ligand-exchange equilibrium [Mn(H<sub>2</sub>O)<sub>6</sub>]²⁺ + C<sub>2</sub>H<sub>8</sub>N<sub>2</sub> ⇌ [Mn(C<sub>2</sub>H<sub>8</sub>N<sub>2</sub>)(H<sub>2</sub>O)<sub>4</sub>]²⁺ + 2 H<sub>2</sub>O in water, ligand, in any protonation state: ethylenediamine by ωB97M-V/C-PCM//B3LYP-D4 with no outer waters (remark: the same calculation in ωB97M-V/SMD missed its lab check) -> log10 of the association constant at 25 °C 11.4
bare W(110), reaction Hf(NMe2)4 → C8H23HfN4* + H* (by C-H scission; Hf(NMe2)4 = tetrakis(dimethylamido)hafnium) at a full inhibitor layer of p-toluidine (bound by toluidine → C7H8N* + ½ H2; 2.0 per nm²), 1.48 nm² cell, gas at 10 Pa by transition-state theory on optB88-vdW//r2SCAN+rVV10 (remark: not checked against measurements; an unconfirmed saddle; assumes that the H is carried off; the inhibitors move aside, over an unknown barrier; with estimated vibrations) -> log10 of the site-normalized net reaction rate in s⁻¹ at 150 °C, with competing channels neglected -13.8, log10 of the site-normalized net reaction rate in s⁻¹ at 250 °C, with competing channels neglected -12.5, log10 of the site-normalized net reaction rate in s⁻¹ at 350 °C, with competing channels neglected -11.6
InGaZnO<sub>4</sub> in the amorphous state, O atom (bonded to 1 In, 1 Ga and 1 Zn; to 2 In and 1 Ga without the defect; 3.33 Å from the defect) at interstitial H (charge -1; as a hydroxyl; nearest metals Ga at 2.4 Å, In at 2.6 Å, Ga at 2.7 Å, Zn at 2.8 Å and In at 3.3 Å) by HSE06 on r2SCAN geometries (remark: such values missed their lab check; a learned potential made the glass; it may ionize in a larger cell; metals trap two of the electrons, and in HSE06 such forms are almost never as stable as charge +1) -> ¹⁷O quadrupolar coupling constant C_Q 3.50 MHz
polar orthorhombic (Pca21) Hf0.5Zr0.5O2 with Y on 6.25% of the cation sites and F on 3.12% of the anion sites, stress-free, one quasi-random Hf15Zr15Y2O62F2 cell, uniform polarization reversal with oxygen crossing the cation planes, through Pbcm by HSE06 on r2SCAN+rVV10 geometries (remark: not checked against measurements) -> ΔE<sub>sw</sub> (switching barrier) 172.1 meV per formula unit
tetragonal CuAl<sub>2</sub> (space group I4/mcm), freestanding (101) thin film (t = 1.87 nm), 30 atomic layers, Al termination top and bottom, bulk-truncated d<sub>12</sub>(Al–Cu) = 0.34 Å by PBEsol on rescaled r2SCAN geometries -> N(E<sub>F</sub>) 0.351 states/(eV atom)
Al-substituted rutile TiO<sub>2</sub> (16-f.u. supercell, 2 Al_Ti, 1 oxygen vacancy), lowest arrangement found, (101) film at 0% biaxial strain, space group Fmm2, the ideal rutile cell's axes by DFT (LDA) (remark: the same calculation in PBEsol on the r2SCAN+rVV10 structure missed its lab check; functionals give different space groups; for one orientation of the dopants) -> clamped-ion permittivity ε<sub>∞</sub>,a 6.27, high-frequency dielectric constant along b 6.27, high-frequency relative permittivity parallel to the c axis 7.71
C<sub>2</sub>H<sub>6</sub>* dissociation to C<sub>2</sub>H<sub>5</sub>* + H* on the CoSi<sub>2</sub>(110) surface exposing both Co and Si by harmonic transition-state theory on RPBE//rev-vdW-DF2 -> log₁₀(k_−1/s⁻¹), reverse step, per site with θ = 1 for each reacting adsorbate, T = 300 °C 6.4, base-10 logarithm of the reactive sticking coefficient at 300 °C -13.2
amorphous SiO<sub>2</sub> with 4.1 × 10¹⁴ OH groups/cm², reaction O-H* + SiH3Me → O-SiH2Me* + H2 (first ligand exchange), in-plane supercell area of 1.45 nm² by RPBE//r2SCAN+rVV10 (remark: not checked against measurements; one patch of a glass that a learned potential made) -> adsorption energy E<sub>ads</sub> of the reactant (negative = exothermic) 0.12 eV, reaction energy from separated reactants to separated products -0.52 eV, ΔE from infinitely separated reactants to infinitely separated products for the best of the sites tested -0.69 eV, reaction energy from isolated reactants to adsorbed products (before desorption) -0.50 eV, gaseous product desorption energy -0.02 eV
bixbyite In<sub>2</sub>O<sub>3</sub> (space group Ia-3), C–Mo defect pair (C<sub>O</sub>–Mo<sub>In</sub>), charge +3, C1 symmetry, local vibrational mode: the highest of 2, an asymmetric O-C-Mo stretch by HSE06 at r2SCAN's lattice (remark: its lab check passed, but had no case like this) -> harmonic vibrational wavenumber 1396 1/cm
isolated neutral S–Pd atom pair, minimum-energy electronic state among those found by scalar-relativistic r2SCAN -> gap from the lowest to the next electron configuration found with the atoms 2 Å apart 0.54 eV
cubic InP (space group F-43m), coherent (111) twin boundary, rotation twin, with 10×10²⁰ conduction electrons per cubic centimetre by LDA on r2SCAN geometries (remark: not checked against measurements) -> fault energy per unit area 9.2 mJ/m²
the gas-phase dissociative ionization e⁻ + NiCl2(NH3) → NiCl(NH3) + Cl⁺ + 2 e⁻ by r2SCAN-D4//ωB97X-D3(BJ) (remark: not checked against measurements) -> thermochemical onset at 0 K 16.61 eV
amorphous 5:1:6 indium-gallium-zinc oxide, O atom (of a hydroxyl; neighbours Zn at 2.12 Å (which has 4 O), Zn at 2.18 Å (4 O), In at 2.22 Å (5 O); H at 0.972 Å; 0.97 Å from the defect) at interstitial H (charge +1; as a hydroxyl; nearest metals Zn at 2.5 Å, Zn at 2.6 Å, In at 2.7 Å, In at 3.0 Å and Zn at 3.3 Å), broadened by 1 eV, energy scale aligned to the experimental peak of ZnO by r2SCAN with half a core hole (remark: such values missed their lab check; a learned potential made the glass) -> O K-edge absorption onset at a cross section of 0.25 Mb 533.43 eV, centre of gravity of the oxygen K-edge X-ray absorption spectrum over 528–548 eV 539.84 eV, energy position of peak 1 of 2 in the O K-edge X-ray absorption near-edge structure 536.5 eV, position of the 2nd of 2 oxygen K-edge absorption peaks 539.7 eV
amorphous TiO<sub>2</sub> with 4.1×10¹⁴ OH/cm², reaction O-H* + Ru(EtCp)2 → O-Ru(EtCp)* + EtCpH (Ru(EtCp)2 = bis(ethylcyclopentadienyl)ruthenium) at a full inhibitor layer of bis(dimethylamino)dimethylsilane (bound by SiMe2(NMe2)2 + H* → SiC4H12N* + C2H7N; 2.0 per nm²), less one molecule per cell,, lateral cell area 1.46 nm², under 10 Pa of gas by transition-state theory on rev-vdW-DF2//r2SCAN+rVV10 (remark: not checked against measurements; from a constrained structure, not a true saddle; one patch of a glass that a learned potential made; with estimated vibrations) -> log10 of the site-normalized net reaction rate in s⁻¹ at 150 °C, with competing channels neglected -15.2, log10 of the site-normalized net reaction rate in s⁻¹ at 250 °C, with competing channels neglected -11.6, log10 of the site-normalized net reaction rate in s⁻¹ at 350 °C, with competing channels neglected -9.2
amorphous 2:1:3 indium-gallium-zinc oxide, O atom (bonded to 2 In and 2 Zn; 3.35 Å from the defect) at interstitial H (charge -1; as H on metal; nearest metals Ga at 1.6 Å, Ga at 2.0 Å, Zn at 2.6 Å, Zn at 3.1 Å and In at 3.3 Å) by HSE06 on r2SCAN geometries (remark: such values missed their lab check; a learned potential made the glass; usually not the lowest form at this charge) -> ¹⁷O quadrupolar coupling constant C_Q -3.61 MHz
substrate-free HfO<sub>2</sub> film with a thickness of 5 cation layers, cut parallel to the (111) plane of the polar Pca21 crystal, c is the polar axis, positive surface N-doped and negative surface F-doped, each on 1 of its O sites per 45 Å² cell by r2SCAN+rVV10 (remark: not checked against measurements) -> mean bond length of fluorine with 2 cation neighbours on the negatively polarised face 2.16 Å, mean Bader charge on F atoms coordinated to 2 cations on the negatively poled surface -0.77 e, mean bond length of oxygen with 2 cation neighbours on the negatively polarised face 1.99 Å, mean Bader charge on O atoms coordinated to 2 cations on the negatively poled surface -1.26 e, mean bond length of oxygen with 3 cation neighbours on the negatively polarised face 2.14 Å, mean Bader charge on O atoms coordinated to 3 cations on the negatively poled surface -1.33 e
amorphous 4:2:3 indium-gallium-zinc oxide, In atom (bonded to 5 O; 3.26 Å from the defect) at an O vacancy holding two H (charge +2; as one H on metal and a hydroxyl; the missing O was bonded to 4 In; nearest metals In at 2.1 Å, In at 2.3 Å, In at 2.6 Å, In at 2.6 Å and In at 3.3 Å) by LAK on r2SCAN geometries (remark: such values missed their lab check, which had only other elements; a learned potential made the glass) -> C_Q(¹¹⁵In) -124 MHz
post-reaction complex of the ligand exchange MoO<sub>2</sub>Br<sub>2</sub> + AlH(CH<sub>3</sub>)<sub>2</sub> → MoH(O)<sub>2</sub>Br + Al(CH<sub>3</sub>)<sub>2</sub>Br in the gas phase, singlet spin state by ωB97M-V//ωB97X-D3(BJ) (remark: not checked against measurements) -> enthalpy relative to the separated reactants at 298 K -162.1 kJ mol⁻¹
the gas-phase reaction Ta(iBu)F4 → TaHF4 + Me2C=CH2 by transition-state theory on r2SCAN-D4//PBE0-D3(BJ) (remark: not checked against measurements; the saddle lies below the separated products) -> log10[k∞(200 °C)/s⁻¹] 0.1, log10[k∞(300 °C)/s⁻¹] 2.3, log10[k∞(400 °C)/s⁻¹] 3.8
gaseous BCl(NMe2)2, name: chlorobis(dimethylamino)borane by binary-encounter-Bethe (BEB) theory on Hartree-Fock orbitals with an ωB97M-V threshold (remark: not checked against measurements) -> electron-impact TICS at 10 eV 0.318 Å², electron-impact TICS at 12 eV 0.836 Å², electron-impact TICS at 15 eV 2.33 Å², electron-impact TICS at 20 eV 6.49 Å², electron-impact TICS at 30 eV 12.9 Å², electron-impact TICS at 50 eV 18.6 Å²
cubic InAs (space group F-43m), substitutional Mn solute on the In site at a coherent (111) twin boundary, rotational twin, charge state -1 by DFT (r2SCAN) -> Q<sub>Bader</sub>(Mn), site nearest the fault plane 0.97 e, d<sub>min</sub>(Mn–X) at the site nearest the fault plane, X = any neighboring atom 2.545 Å, Bader charge on Mn in the bulk-like region far from the fault 0.97 e, nearest-neighbor distance of Mn far from the fault 2.541 Å
gaseous PFCl, name: chlorofluorophosphorus by ωB97X-D3(BJ) -> phosphorus–fluorine distance 1.593 Å, phosphorus–chlorine distance 2.026 Å, Cl–P–F angle 100 °
reaction of [Ga(H<sub>2</sub>O)<sub>6</sub>]³⁺ with CH<sub>5</sub>N in water to yield [Ga(CH<sub>5</sub>N)(H<sub>2</sub>O)<sub>5</sub>]³⁺ and H<sub>2</sub>O, ligand, in any protonation state: methylamine by PBE0-D3(BJ)/SMD//B3LYP-D4 with 12 explicit outer waters (remark: the same calculation in ωB97M-V/SMD missed its lab check; the method's mean absolute error on like measurements is 2.2 log units) -> log10 of the association constant at 25 °C 7.0
amorphous In-Ga-Zn oxide (In:Ga:Zn = 2:2:1), Ga atom (bonded to 5 O at 1.84 to 2.13 Å), defect-free, quenched sample 5 by HSE06 on r2SCAN geometries (remark: such values missed their lab check; a learned potential made the glass) -> NQCC C_Q for Ga-71 8.5 MHz